DFT results

YAg4Al [F-43m] / SevenNet-l3i5 (machine-learned potential) / longitudinal speed of sound in a polycrystal: 3.760 km/s / transverse speed of sound in a polycrystal: 1.687 km/s / elastic Debye temperature: 207.4 K
InGa5As6 [P31m], -1.5% uniaxial strain along [11-20] / r²SCAN / volume: 23.4 Å³/atom